When Ca10(PO4)6S (P-3) (at 300 K) is calculated with DFT (r2SCAN), the lattice component of thermal conductivity (κl) is 1.3 W/(m K), the lattice thermal conductivity κl in the absence of isotopic disorder is 1.3 W/(m K), the lattice thermal conductivity κL for 100 nm grains is 1.3 W/(m K), the lattice thermal diffusivity αL is 0.60 mm²/s, the heat capacity at constant volume (Cv) is 2.25 MJ/(m³ K) and the heat-capacity-weighted anharmonic linewidth-to-frequency ratio in percent is 4.5.
When cubic Cr3IrN (Pm-3m) is calculated with DFT (r2SCAN) (remark: In frozen waves, with the same functional and other k-points, the mode nearest to the one at 153 cm⁻¹ lies at 164, so that frequency is doubtful), the dω/dP of the highest-frequency phonon is 6.0 cm-1/GPa, the mode Grüneisen parameter of the highest-frequency phonon is 1.85, the minimum mode Grüneisen parameter for frequencies at or above 50 cm-1 is 1.38 and the K is 197 GPa.
When BaRuTeO6 (P312) (at 600 K) is calculated with DFT (r2SCAN), the frequency at 50% cumulative lattice thermal conductivity is 62 cm-1 and the frequency at 90% cumulative lattice thermal conductivity is 215 cm-1.
When rhombohedral Mg3MoO6 (R3) is calculated with DFT (r2SCAN) (remark: signs depend on the cell's orientation), the piezoelectric strain tensor component d11 is -2.2 pC/N, the piezoelectric strain tensor component d14 is 7.1 pC/N, the piezoelectric strain tensor component d15 is 17.0 pC/N, the piezoelectric strain tensor component d22 is 4.1 pC/N, the piezoelectric strain tensor component d31 is 1.1 pC/N and the piezoelectric strain tensor component d33 is 3.0 pC/N.
When monoclinic HgMoO4 (mercury(II) molybdate) (C2/c) is calculated with DFT (r2SCAN), the rms displacement u_rms of Hg along [100] at T = 298 K is 0.079 angstrom, the RMS atomic displacement (Hg, b axis, 298 K) is 0.112 angstrom, the rms displacement of Hg along c at 298 K is 0.100 angstrom, the rms displacement u_rms of Mo along [100] at T = 298 K is 0.081 angstrom, the RMS atomic displacement (Mo, b axis, 298 K) is 0.086 angstrom and the rms displacement of Mo along c at 298 K is 0.078 angstrom.
We ran r²SCAN+U and HSE06 on rhombohedral MnCrTi(PO4)3 (R3c) and found that its maximum thickness-shear electromechanical coupling coefficient k² is 0.2 %, its max. e31,f (clamped film) is 0.08 C m⁻² and its maximum energy harvesting figure of merit is 0.07 GPa.
We ran DFT (r2SCAN) on orthorhombic CaMg2ZnF8 (Cmmm) (T = 600 K) and found that its heat-carrier mean free path (median) is 4.4 nm, its median vg (heat carriers) is 3.0 km s⁻¹ and its median phonon scattering time for heat-carrying modes is 1.3 ps.
We ran DFT (r2SCAN) on trigonal LaGeBO5 (lanthanum borogermanate) (P31) and found that its average self-force constant of La is 175 N/m, its average self-force constant of Ge is 613 N/m, its average self-force constant of B is 468 N/m and its average self-force constant of O is 298 N/m.